{"compound": "La2BeSiO6", "space_group": "Fm-3m", "method": "r²SCAN", "density [g/cm³]": 6.70, "E_compound − E_competing phases [meV/atom]": 199, "cohesive energy (E_coh) [eV per atom]": 6.62}
{"compound": "rhombohedral BrGaIMgTe", "space_group": "R3m, rhombohedral", "method": "r2SCAN+rVV10", "density [g/cm³]": 4.66, "E_compound − E_competing phases [meV/atom]": 17, "cohesive energy (E_coh) [eV per atom]": 3.09}
{"compound": "hexagonal C3CrSc2", "space_group": "P63/mmc, hexagonal", "method": "GGA-PBEsol", "density [g/cm³]": 4.51, "E_compound − E_competing phases [meV/atom]": 57, "DOS at the Fermi level [per eV per atom]": 0.31}
{"compound": "orthorhombic B8Sc3Ti", "space_group": "Cmmm, orthorhombic", "method": "r²SCAN", "density [g/cm³]": 3.75, "E_compound − E_competing phases [meV/atom]": 146, "cohesive energy (E_coh) [eV per atom]": 6.33, "DOS at the Fermi level [per eV per atom]": 0.29}
{"compound": "cubic AlIr2Sc", "space_group": "Fm-3m, cubic", "method": "r²SCAN", "density [g/cm³]": 12.72, "cohesive energy (E_coh) [eV per atom]": 6.56, "DOS at the Fermi level [per eV per atom]": 0.055}
{"compound": "Lu2Cu4O5", "space_group": "P21/m", "method": "r²SCAN", "density [g/cm³]": 7.52, "E_compound − E_competing phases [meV/atom]": 58, "cohesive energy (E_coh) [eV per atom]": 5.47}
{"compound": "orthorhombic AlLiMgO3", "space_group": "Imm2, orthorhombic", "method": "r²SCAN", "density [g/cm³]": 3.55, "E_compound − E_competing phases [meV/atom]": 46, "cohesive energy (E_coh) [eV per atom]": 5.49}
{"compound": "orthorhombic Pt4TiV", "space_group": "Pmmm, orthorhombic", "method": "GGA-PBEsol", "density [g/cm³]": 16.72, "E_compound − E_competing phases [meV/atom]": 55, "DOS at the Fermi level [per eV per atom]": 0.67}
{"compound": "RbNbO3", "space_group": "R3m", "method": "r²SCAN", "density [g/cm³]": 5.48, "E_compound − E_competing phases [meV/atom]": 29, "cohesive energy (E_coh) [eV per atom]": 5.82}
{"compound": "hexagonal Ac3Os", "space_group": "P6322, hexagonal", "method": "r²SCAN", "density [g/cm³]": 9.02, "E_compound − E_competing phases [meV/atom]": 20, "cohesive energy (E_coh) [eV per atom]": 4.73, "DOS at the Fermi level [per eV per atom]": 0.84}
{"compound": "orthorhombic BH4P", "space_group": "Amm2, orthorhombic", "method": "r2SCAN+rVV10", "density [g/cm³]": 1.27, "cohesive energy (E_coh) [eV per atom]": 3.37}
{"compound": "tetragonal Pd3SeTa5", "space_group": "P4/nmm, tetragonal", "method": "r²SCAN", "density [g/cm³]": 13.77, "E_compound − E_competing phases [meV/atom]": 8, "cohesive energy (E_coh) [eV per atom]": 6.49, "DOS at the Fermi level [per eV per atom]": 0.49}